Zn2SSe (Pmc21), (010) surface, 13.7 Å film
functional: PBE0@PBE
ionization potential: 6.81 eV

α-cristobalite SiO$_2$, (001) surface, 7.1 Å thick film
functional: r²SCAN+D4
ionization potential: 8.45 eV
measured: SiO2 (amorphous): ionisation energy 9.4 eV

BN, sheet
functional: DFT-PBEsol
ionization potential: 5.89 eV

β-Si$_3$N$_4$, (0001) surface, 7.3 Å thick film
functional: PBE0@PBE
ionization potential: 7.06 eV